Calculated properties

According to GFN1-xTB (tight binding), orthorhombic Si4GeSn3 (Cmm2) (remark: doubtful: this method may have relaxed the cell to another structure than the given one) has a frequency of the lowest Γ-point optical mode (negative values denote imaginary frequencies) of 31.89 cm⁻¹.
At the r2SCAN level, SrIrO3 (Imma) shows a D_calc of 8.873 g/cm³, a mean nearest-neighbour distance of 2.092 Å, a lattice constant a of 5.508 Å, a lattice parameter b of 7.874 Å, a c-axis length of 5.659 Å and an average nearest-neighbor distance at the 6-coordinate Ir site of 2.015 Å.
According to r2SCAN, orthorhombic Mg2CaSe3 (Immm) has a frequency of the lowest Γ-point optical mode (negative values denote imaginary frequencies) of 84.96 cm⁻¹, a directionally averaged lattice thermal conductivity κ_L at 300 K of 2.997 W/m-K and an average lattice thermal conductivity of the isotopically pure crystal at 300 K of 3.042 W/m-K.
At the HSE06 level, tetragonal SnRhSr (P4/nmm) (under uniaxial strain of +2% in the [110] direction) shows a computed electronic band gap of 0.0 eV.
At the PET-OMat-S (machine-learned potential) level, Ba2SrMgS4 (Cmmm) shows an enthalpy of formation of -1.8 eV/atom.
According to rVV10, orthorhombic Tl2O2ClI (Pmm2) has a cell volume per atom of 24 Å³ per atom.
At the r2SCAN level, MgScIrPt (F-43m) shows a cell volume per atom of 16 Å³ per atom.
According to vdW-DF-C09, orthorhombic FeSeS (Pmn21) has a hole effective mass m_h* harmonically averaged over directions of 0.859 m0.
At the PBEsol level, hexagonal cesium magnesium tribromide (P63/mmc) (keeping the CsMgI3 lattice) shows a computed electronic band gap of 3.7 eV.
At the PBEsol+SOC level, rhombohedral RhAcH6 (R-3m) (biaxial ε_∥ = -2%, (0001) plane) shows a cell volume per atom of 9 Å³ per atom.
According to r2SCAN, orthorhombic ZrBiCuS4 (Imma) (at 0.5 GPa) has a frequency of the lowest Γ-point optical mode (negative values denote imaginary frequencies) of 40.23 cm⁻¹.
At the PET-MAD-S 1.6 (machine-learned potential) level, monoclinic WMgS4 (P2/c) (biaxial ε_∥ = -3%, (100) plane) shows a cell volume per atom of 20 Å³ per atom.
At the r2SCAN level, Zr2PtAl3 (Cmmm) shows a D_calc of 7.218 g/cm³, a mean nearest-neighbour distance of 2.835 Å, a lattice constant a of 4.050 Å, a lattice parameter b of 12.59 Å, a c-axis length of 4.135 Å and an average nearest-neighbor distance at the 12-coordinate Zr site of 2.947 Å.
At the MACE-MPA-0+D3(BJ) (machine-learned potential) level, trigonal Pt3SnS6Se2 (P3m1) shows an enthalpy of formation of -0.5 eV/atom.
At the rSCAN level, orthorhombic AlBAsSb (Pmm2) (under uniaxial strain of +3% in the [001] direction) shows an electronic density of states near the Fermi level (within about 0.2 eV) of 0.054 states/eV per atom.
According to LDA, rhombohedral Sc2SbSe (R3m) (keeping the Sc2SbTe lattice) has an electronic density of states near the Fermi level (within about 0.2 eV) of 0.707 states/eV per atom and a mean magnitude of the group velocity on the Fermi surface of 2.700 10⁵ m/s.